Simulation summary

r2SCAN predicts that Hg1 Se7 Zn6 in R3m, #160 has an electron effective mass of 0.10 m₀. PBEsol gives monoclinic Ba2BiTaO6 (-3% uniaxial strain parallel to [010]) an electron effective mass of 0.47 m₀. PBEsol gives Mg5SSeTe3 in R3m an electron effective mass of 0.20 m₀. PBEsol predicts that C1 Ge1 in R3m, #160 has an electron effective mass of 0.38 m₀. SCAN+rVV10 gives B1 Ga4 P5 in I-4m2, #119 an electron effective mass of 0.36 m₀. HSE06 predicts that O8 P2 Zn3 in P-1, #2 (-2.25% strain along [010], no Poisson relaxation) has an electron effective mass of 0.44 m₀. r2SCAN predicts that Al5 As2 N3 in C2, #5 has an electron effective mass of 0.30 m₀. r2SCAN predicts that Pd4 Sb4 Zr3 in I-42m, #121 has an electron effective mass of 0.56 m₀.